At the r2SCAN level, Ag2PdCl2F2 [Cmce] shows a V/N of 19.2 Å3/atom.

According to r2SCAN+U, Fe5Li4O16Sb3 [Cm, #8] has a V/N of 11.0 Å3/atom.

According to r2SCAN+rVV10, CsSnIF2 [Pm] has a V/N of 32.0 Å3/atom.

At the r2SCAN level, Al5Ni2Ta [I4/mmm, #139] shows a V/N of 13.7 Å3/atom.

At the r2SCAN+rVV10 level, AgS2Tl3 [C2/m, #12] shows a V/N of 27.3 Å3/atom.

At the r2SCAN level, CrPt6Sn [P4/mmm, #123] shows a V/N of 15.6 Å3/atom.

At the r2SCAN level, Ti4Nb3Al9 [P4/mmm] shows a V/N of 16.2 Å3/atom.

According to r2SCAN+U, AlCuFeO4 [P21, #4] has a V/N of 9.9 Å3/atom.